DFT results

* AuCuNiSr (Pm, No. 6): PBEsol electronic density of states near the Fermi level (within about 0.2 eV) 0.468 states/eV per atom
* GaCuZr (P63/mmc, No. 194): HISS+SOC electronic density of states near the Fermi level (within about 0.2 eV) 0.518 states/eV per atom